At the r2SCAN + Kubo-Greenwood on PBEsol geometries level, random substitution of silicon by nickel in Ni2Si (Pnma, no. 62) (defect concentration 19% on the Si sublattice, 6.2 per 100 sites overall, FM starting configuration, frozen lattice, orientationally averaged) (remark: this functional tends to overestimate metals' moments) shows a spin-resolved residual resistivity for spin aligned with the starting magnetization of 130 μΩ cm and a ρ_0↓ (↓ = spin antiparallel to the starting moments) of 210 μΩ cm.

According to LDA + Kubo-Greenwood on PBEsol geometries, the amorphous phase of CoSi (melt-quenched, ferromagnetic initial moments, static lattice) (remark: the same calculation in PBEsol missed its lab check on glasses; the true value may be far higher, owing to localization; a learned potential made the glass) has a ρ_0↑ with ↑ parallel to the starting moments of 550 μΩ cm and a residual resistivity of the antiparallel spin channel taken alone of 550 μΩ cm.

According to r2SCAN + Kubo-Greenwood on PBEsol geometries, antisite disorder in RuAl (Pm-3m) (long-range order parameter 0.00, where 1 is ordered and 0 random, begun with parallel moments, atoms at rest, averaged over directions) (remark: not checked against measurements; a cell changed shape, which a film might not allow; it may no longer have this structure; this functional tends to overestimate metals' moments; relaxed without spin) has a spin-resolved residual resistivity for spin aligned with the starting magnetization of 380 μΩ cm and a ρ_0↓ (↓ = spin antiparallel to the starting moments) of 390 μΩ cm.